Simulation summary

Calculations on KCl$_3$ (potassium trichloride) [Pnnm] with r2SCAN+rVV10 yield a ΔE$_f$ of -1.3 eV per atom.
Calculations on Na$_2$TiF$_6$ (sodium hexafluorotitanate) [P321] with G0W0@r2SCAN yield a minimum vertical band gap from one-shot GW with spin-orbit coupling of 9.83 eV and a lowest direct bandgap relative to the fundamental bandgap (one-shot GW with spin-orbit interaction) of 0.00 eV.
Calculations on AlMg$_3$Sr$_2$ [P6$_3$/mmc] with r²SCAN yield a calculated band gap E$_g$ of 0.0 eV.
Calculations on PdCu$_2$Cs$_4$S$_6$ [C2/m] with r²SCAN yield a formation energy with respect to competing phases of 31 meV/atom.
Calculations on Sc$_2$Ba$_3$O$_5$Te [P4/mmm] with r²SCAN yield a ΔE$_f$ of -3.2 eV per atom.
With HSE, we obtain for Mg$_4$P$_2$Te [I$\bar{4}$m2] a cell volume per atom of 25 Å³ per atom.
With r2SCAN+rVV10, we obtain for ScKS$_2$ [R$\bar{3}$m] a ΔE$_f$ of -2.1 eV per atom.
With r2SCAN+U, we obtain for Sr2CrSbO6 [C2/m] a density ρ of 6.03 g/cm3 and a formation energy with respect to competing phases of -49 meV/atom.
With r²SCAN, we obtain for Na3IrH6 [P21/c] a cell volume per atom of 11 Å³ per atom.
Calculations on 3R-copper indium oxide with r²SCAN yield a static relative permittivity of 8.
With r²SCAN, we obtain for LuBF$_6$ [Pca2$_1$] a total magnetic moment per atom of 0.0 μ_B/atom.
With a calculation of effective masses (r2SCAN on HSE06+D3's structure, without spin-orbit coupling), we obtain for Pb$_3$Se$_2$Br$_2$ [R$\bar{3}$m] a smallest principal effective mass of holes of 0.32 m0, a highest hole effective mass in any crystal direction of 1.03 m0, a VB1–VB2 splitting at the VBM of 1.02 eV, a closest approach in energy of the next band to the lowest conduction band in the vicinity of the CBM of 1.05 eV and a smallest separation ΔE$_{min}$ to the next band for near-edge hole states of 0.72 eV.
Calculations on Na$_3$PO$_4$ (trisodium phosphate) [Pmn2$_1$] with r²SCAN yield an ε$_{inf}$ of 2.17, a wavenumber of the softest optical phonon of 80 cm^-1, a maximum zone-center phonon frequency with LO-TO splitting of 1095 cm^-1 and a Pekar factor 1/ε$_∞$ − 1/ε_0 of 0.239.
With r²SCAN, we obtain for NiCu6H2 [R-3m] a cell volume per atom of 9 Å³ per atom.
Calculations on Nb$_2$LiS$_4$ [P$\bar{3}$m1] with r²SCAN yield a cell volume per atom of 18 Å³ per atom.
With r²SCAN, we obtain for NaReN2 [P63/mmc] (temperature: 300) a lattice contribution to the thermal conductivity at 300 K, maximized over direction (Boltzmann equation, r2SCAN functional) of 102.02 W/m·K, a lowest directional κ$_L$ at 300 K (r2SCAN) of 9.44 W/m·K, a r2SCAN anisotropy ratio (max/min) of the lattice thermal conductivity κ$_L$ at 300 K of 10.8, an average lattice thermal conductivity κ$_L$ at 300 K without isotope scattering (Boltzmann transport equation, r2SCAN) of 72.53 W/m·K, a mean phonon Γ/ω at 300 K (r2SCAN BTE) of 0.5 % and a Λ at κ$_{cum}$/κ$_L$ = 0.5 (r2SCAN phonon BTE, 300 K) of 106.7 nm.